DD-PBE0 on HSE06 geometries predicts that Cr on Si's site in 4H-SiC in P63mc (4H polytype, charge -2, spin 2, on the quasi-cubic site of Si, about C3v symmetry) has a total net spin on carbon atoms of 0.25 electrons, a total net spin on chromium atoms of 3.29 electrons and a total net spin on silicon atoms of 0.46 electrons.